compound	space group	system	functional	remark	result
O(ads) on the (Al,Rh)-terminated (110) face of RhAl	-	1.3 oxygen atoms per square nanometre, energetically most favourable site	BEEF-vdW on rescaled rev-vdW-DF2 geometries	the same calculation in rev-vdW-DF2 missed its lab check on pure metals	reaction energy for H$_{2}$O(g) → O(ads) + H$_{2}$(g) (negative if exothermic) -0.60 eV
initially bare (100)-oriented MgO after a surface uptake of 8.5 × 10¹⁴ HCl/cm²	-	1.41 nm² surface cell	RPBE//r2SCAN+rVV10	a rebuilt layer, which a real surface needn't reach	surface-modification-induced change in vacuum level relative to the electrostatic potential at the slab center 1.91 eV
amorphous phase of In-Ga-Zn-O with 1:2:1 cation stoichiometry	-	O atom (bonded to 1 In and 2 Ga; 2.86 Å from the defect) at interstitial H (charge -1; as a hydroxyl; nearest metals In at 2.6 Å, In at 2.6 Å, Ga at 2.7 Å, Ga at 2.8 Å and Ga at 3.0 Å)	r2SCAN meta-GGA	not checked against measurements; a learned potential made the glass; metals trap two of the electrons, and in HSE06 such forms are almost never as stable as charge +1; includes a lasting rearrangement of the glass; without the cell's charged background, about 0.2 eV higher per unit of positive charge; with the core hole its sign may differ	O 1s BE shift (initial state only) vs. mean O BE of the defect-free film 0.16 eV; initial-state O 1s core-level binding energy shift relative to the same atom in the defect-free structure 0.56 eV
the gas-phase protolysis RuHCl3 + H2 → RuH2Cl2 + HCl	-	-	transition-state theory with Eckart tunneling on PW6B95-D3(BJ)//ωB97X-D3(BJ)	the same calculation in ωB97M-V missed its lab check on rates; a ground state's spin is unsure; needs a change of spin, so may be far slower; a path in another spin may be far faster	log₁₀ k$_{∞}$ at 100 °C (singlet PES, k$_{∞}$ in cm³ molec⁻¹ s⁻¹) -21.5; log₁₀ k$_{∞}$ at 200 °C (singlet PES, k$_{∞}$ in cm³ molec⁻¹ s⁻¹) -19.3; log₁₀ k$_{∞}$ at 300 °C (singlet PES, k$_{∞}$ in cm³ molec⁻¹ s⁻¹) -17.8; log₁₀ k$_{∞}$ at 400 °C (singlet PES, k$_{∞}$ in cm³ molec⁻¹ s⁻¹) -16.8
clean Pt(111)	-	Ti atom (in Cl2Ti; bonded to 2 Cl, and to 4 Pt of the surface) of the adsorbed product of the step TiCl3* → TiCl2* + Cl* (earlier: TiCl4 dissociates at its bond to Cl), adsorbed at a surface density of 0.94 × 10¹⁴ per cm²	RPBE ΔSCF on r2SCAN+rVV10 geometries	its lab check passed, but had no case like this; the program warned about the relaxation's electronic state; its calibration, in a metal, may not carry over; the product may have lower forms; less sure for a transition metal in a compound	E$_{B}$(Ti 2p3/2) (E$_{F}$ = 0, calibrated to one experimental line) 455.09 eV
C (carbon)	Fd$\bar{3}$m, #227	substitutional oxygen atom next to a substitutional sulfur atom, charge +1, spin 1/2, about Cs symmetry, nucleus: C with 4 C at 1.48 to 1.55 Å, 1.48 Å from the atom with the most spin, mean of 2 alike	DD-PBE0 on HSE06 geometries	-	A$_{iso}$(¹³C) -26.1 MHz; b(¹³C) (where A∥ = a + 2b) 1.35 MHz; net spin within the atom's Voronoi cell 0.001 electrons
SiH$_{3}$Cl on the Si-terminated (112) surface of tetragonal WSi$_{2}$ bearing 9.6 CO species per nm²	-	surface cell area 1.24 nm²	rev-vdW-DF2	this method missed its lab check on clean surfaces; the surface itself rearranges; the layer rearranges into a lower form than its reference; an adsorbed state may be short-lived; the layer has a lower arrangement that the search missed; the search may have missed a lower arrangement of the layer; may include a further rebuilding of the surface; the layer is metastable	ΔE$_{ads}$ (negative for stable adsorption) -0.36 eV; coverage-induced change in adsorption energy from the clean surface (positive if weaker) -0.02 eV
hexagonal lanthanum oxide	-	oxygen self-interstitial, total magnetization (μB): 0 for q = +2, 1 for q = +1, metastable minimum for q = +1	r2SCAN meta-GGA	one charge is never the lowest (negative U); one vibration describes it poorly; the host also self-traps holes; from an extrapolated curve; such barriers missed their lab check, and real ones can be far lower	non-radiative hole-capture barrier by Marcus theory, starting from charge state +1 0.72 eV